Simulation summary

HSE predicts that a sheet of SnPbSe2 (remark: doubtful) has an E_vac − E_CBM of 2.82 eV.

GGA-PBEsol gives a sheet of ZrSSe (+1.6% biaxial strain in its plane) (remark: doubtful) an E_vac − E_CBM of 5.09 eV.

r²SCAN predicts that a free-standing 2D crystal of indium monoselenide (InSe) (in-plane uniaxial ε = +0.8%, ⊥ shortest lattice translation) has an E_vac − E_CBM of 4.50 eV.

r2SCAN+rVV10 gives a free-standing 2D crystal of VSeTe (uniaxial strain εxx = +1%, x ∥ shortest lattice vector) an E_vac − E_CBM of 5.08 eV.

GGA-PBE predicts that a sheet of BiSbSe2Te has an E_vac − E_CBM of 4.84 eV.

GGA-PBE gives a free-standing 2D crystal of tin diselenide (SnSe2) (+2.4% in-plane biaxial strain) an E_vac − E_CBM of 5.38 eV.

HSE predicts that a free-standing 2D crystal of molybdenum ditelluride (MoTe2) has an E_vac − E_CBM of 3.67 eV.

rSCAN predicts that a free-standing 2D crystal of MoWSe4 has an E_vac − E_CBM of 3.95 eV.